Formula & System & Functional & Remark & O 1s BE (vs. E$_{vac}$ of the adsorbate-free surface, one-point calibration to experiment) [eV] & O 1s chemical shift referenced to the substrate's own O 1s line [eV] & O 1s XPS shift due to initial-state effects, measured from the substrate's own peak [eV] & Final-state (screening) contribution to the O 1s binding energy shift from the substrate line [eV] \\
\hline
(101) face of alpha-cristobalite SiO$_{2}$ carrying 4.9 hydroxyls per square nanometre as single silanols & surface O atom (bonded to H, and to C of the adsorbate; accepting an H bond from O, donating an H bond to O; 0.8 Å above the adsorbate-free surface's top heavy atom) beside reacted C2F4 (turned into C2HF4O (with OH from the slab, on Si)), coverage 0.61 × 10¹⁴ cm⁻² & r2SCAN ΔSCF on r2SCAN+rVV10 geometries & its lab check passed, but had no case like this; other products may be lower & 539.35 & 1.38 & 0.82 & 0.56 \\